| crystal | space group | case | theory | remark | ⁴⁷Ti Fermi contact term a_iso [MHz] | ⁴⁷Ti anisotropic hyperfine coupling b (A∥ = a + 2b) [MHz] | quadrupole coupling constant eQV_zz/h for titanium-47 [MHz] | asymmetry parameter of the electric-field-gradient (EFG) tensor | Voronoi spin population of the atom [electrons] | spin-up minus spin-down p occupation in the atom's PAW sphere [electrons] |
|---|---|---|---|---|---|---|---|---|---|---|
| rutile TiO₂ | P4₂/mnm | Vac_Ti center, charge 0, spin 1, about C1 symmetry, nucleus: Ti with 6 O at 1.75 to 2.41 Å, 3.12 Å from the atom with the most spin | HSE06 | the state is in doubt | -0.37 | -0.65 | 46.5 | 0.70 | 0.007 | 0.003 |